Crystal & Symmetry & System & Method & Density of electronic states g(E) within roughly 0.4 eV on either side of the Fermi level [states/eV per atom] \\
\hline
Al$_3$AuPt$_2$Zr$_3$ & #157 & iron-on-platinum substitution ($\mathrm{Fe_{Pt}}$), site fraction 1/6 & HISS & 0.245 \\